{"formula": "CO adsorbed on Si-terminated CoSi2(111) precovered with 8.1 O per nm²", "case": "1.12 nm² cell", "xc": "rev-vdW-DF2", "remark": "this method missed its lab check on clean surfaces; the surface itself rearranges; the layer rearranges into a lower form than its reference; the layer has a lower arrangement that the search missed; the search may have missed a lower arrangement of the layer; may include a further rebuilding of the surface", "chemisorption or physisorption energy (negative if bound) [eV]": -1.23, "ΔE_ads relative to the clean surface (positive = weaker adsorption) [eV]": 0.30}
{"formula": "hydroxylated rutile SnO2(110) (4.7 terminal OH nm⁻², 4.7 bridging OH nm⁻²)", "case": "reaction O-H* + (O)2Sn(NMe2)2* → (O)3Sn(NMe2)* + HNMe2 (later ligand exchange; following O-H* + Sn(NMe2)4 → O-Sn(NMe2)3* + HNMe2 and then O-H* + O-Sn(NMe2)3* → (O)2Sn(NMe2)2* + HNMe2; the grafted Sn is bonded to two O of the surface), periodic surface cell, 1.29 nm²", "xc": "HSE06-D3(BJ)//r²SCAN+rVV10", "remark": "r2SCAN+rVV10 missed its lab check on barriers; no saddle was found; sensitive to the slab's thickness; the proton has already passed before the step; the starting fragment isn't quite the equation's", "reaction barrier [eV]": 1.96}
{"formula": "peroxide center from intrinsic hole trapping (q = +2) in amorphous indium-gallium-zinc oxide with a metal atom ratio of 3:1:2", "case": "on atoms within a few Å of an O site at the top of the valence band, originally bonded to Zn at 1.95 Å, Zn at 2.00 Å, In at 2.08 Å, Zn at 2.39 Å", "xc": "DD-PBE0", "remark": "a learned potential made the glass; not checked against measurements, and a related check on crystals missed; a single hole may be bound too weakly; one site in one model", "effective correlation energy U [eV]": -1.60}
{"formula": "amorphous In-Zn oxide (In:Zn = 1:2)", "case": "Zn atom (neighbours O at 1.88, 1.90 and 1.97 Å; H at 1.66 Å; nearest metal Zn at 2.77 Å; 1.66 Å from the defect) at interstitial H (charge 0; as H on metal; nearest metals Zn at 1.7 Å, In at 2.2 Å, Zn at 2.3 Å, Zn at 2.7 Å and In at 3.2 Å)", "xc": "LAK on r²SCAN geometries", "remark": "a learned potential made the glass; the structure isn't a minimum in HSE06; the isotropic part lacks core polarization; this form is never the stable one in HSE06", "⁶⁷Zn Fermi contact coupling constant [MHz]": -56.1, "smallest-magnitude ⁶⁷Zn A-tensor principal component [MHz]": -32.4, "principal ⁶⁷Zn hyperfine coupling constant of intermediate magnitude [MHz]": -60.0, "largest-magnitude principal value of the ⁶⁷Zn hyperfine tensor [MHz]": -76.1}
{"formula": "gas-phase formation of V(CH3)Cl3 and Al(CH3)2Cl from VCl4 and Al(CH3)3 via ligand exchange", "xc": "transition-state theory with Eckart tunneling on ωB97M-V//ωB97X-D3(BJ)", "remark": "not checked against measurements; part of the path wasn't followed, so the barrier may be higher; overstated, as the saddle lies below the reactants", "high-pressure-limit log₁₀(reaction efficiency per collision) at 100 °C": -3.8, "high-pressure-limit log₁₀(reaction efficiency per collision) at 200 °C": -4.2, "high-pressure-limit log₁₀(reaction efficiency per collision) at 300 °C": -4.4, "high-pressure-limit log₁₀(reaction efficiency per collision) at 400 °C": -4.5}
{"formula": "second intermediate in the aqueous cleavage of the Si-O bond of Si(OH)F2-OSiH3 (a cluster model of SiO2) by F⁻", "case": "6 further explicit waters, etchant at 1 mol/L, associative path; at this point: adduct", "xc": "B3LYP-D4/C-PCM", "Si–O distance to the leaving group [Å]": 1.749}
{"formula": "gas-phase dissociative electron attachment e⁻ + InMeBr → InBr + CH3⁻", "xc": "CCSD(T)//ωB97X-D3(BJ)", "remark": "not checked against measurements", "0 K thermochemical threshold energy [eV]": 0.50}
{"formula": "*CH3C + *O → *CH2C + *OH on Ru(10-11)", "xc": "harmonic transition-state theory on optB88-vdW//rev-vdW-DF2", "remark": "the same calculation in rev-vdW-DF2 missed its lab check on barriers", "base-10 logarithm of the per-site forward rate constant in s⁻¹ at 200 °C and unit coverages": -2.0, "base-10 logarithm of the per-site forward rate constant in s⁻¹ at 300 °C and unit coverages": 0.5, "base-10 logarithm of the per-site forward rate constant in s⁻¹ at 400 °C and unit coverages": 2.4, "log10 of the site-normalized backward rate constant in s⁻¹ at unit coverages, 300 °C": 6.6}